First-principles data

According to r²SCAN+rVV10, GdSb17As6S36 [No. 1] has a modulus of rigidity (G) of 15 GPa and a Young's modulus (Y) of 38 GPa. According to HSE06 hybrid DFT, LaOSe [No. 139] has a net magnetization of 0.00 μ_B/atom. At the r2SCAN meta-GGA level, WSi2P4 [No. 160] shows a formation energy per atom of -0.30 eV/atom. According to r2SCAN meta-GGA, Sn4Al7Mg4Na15O30 [No. 5] has an atomic volume of 10.4 Å^3/atom.